DFT results

* RuPtCoNi2Al3 in R3m, (1,1) superlattice: PBEsol average volume per atom 12.5 Å^3/atom
* MnNi2Pd2Cu3 in P4/mmm, (2,2) superlattice: PBEsol (remark: not the ground state) average volume per atom 12.1 Å^3/atom
* SiGeO4 in I-4, 3 + 3 superlattice: PET-MAD-S 1.6 (machine-learned potential) average volume per atom 15.3 Å^3/atom
* NaCaCl3 in R3c: PBEsol average volume per atom 25.9 Å^3/atom
* CrFeCoRu in Pmm2, 4 + 4 superlattice: MACE-MPA-0 (machine-learned potential) average volume per atom 11.8 Å^3/atom
* Ca2ZrSiO6 in P4/mmm, (1,1) superlattice: HSE06 average volume per atom 11.7 Å^3/atom
* Co2Al2Ga in P-3m1: r2SCAN average volume per atom 13.3 Å^3/atom
* MgYCuAsP in P3m1, (1,1) superlattice: r2SCAN average volume per atom 19.7 Å^3/atom
* Sr2InSi in Amm2: PBEsol average volume per atom 31.0 Å^3/atom
* Sc4AuCuAgCd in R-3m, (2,2) superlattice: r2SCAN average volume per atom 19.5 Å^3/atom
* NiSnSb2 in P3m1: r2SCAN average volume per atom 28.1 Å^3/atom
* ordered Sc0.25Ga0.25In0.25Al0.25N in P1, (2,2) superlattice: r2SCAN average volume per atom 12.8 Å^3/atom